Formula, Space group, Theory, Result
RbCuZrSe2S, Cmcm, r²SCAN, electron mass (along a) 0.26 m_e; electron mass (along b) 6.2 m_e; electron mass (along c) 6.7 m_e
CaMgSi2P4, I-4, r²SCAN, electron mass (in the ab plane) 0.59 m_e; electron mass (along c) 0.72 m_e
FrRuS2, Immm, r²SCAN+rVV10, electron mass (along b) 1.3 m_e; electron mass (along c) 4.7 m_e; electron mass (along a) 7.3 m_e
Rb2TbErSe4, P2/m, r²SCAN+rVV10, electron mass (along b) 0.46 m_e; electron mass (at 2° from a) 0.48 m_e; electron mass (at 2° from the normal to the ab plane) 0.69 m_e
TlCdAsCl6, P312, r²SCAN+rVV10, electron mass (in the ab plane) 1.6 m_e; electron mass (along c) 0.88 m_e
(NH4)2Zn(H2P2O7)2·2H2O, P-1, r²SCAN+rVV10, electron mass (at 15° from [011]) 0.48 m_e; electron mass (at 24° from the normal to the bc plane) 0.51 m_e; electron mass (at 23° from [1−11]) 0.53 m_e
Pr6Si4S17, P-1, r²SCAN, electron mass (at 13° from the normal to the ab plane) 3.0 m_e; electron mass (at 17° from [1−10]) 4.8 m_e; electron mass (at 11° from [110]) 10 m_e
C10H18, P2_1/c, r²SCAN+rVV10, electron mass (along b) 1.6 m_e; electron mass (at 12° from a) 1.8 m_e; electron mass (at 12° from the normal to the ab plane) 12 m_e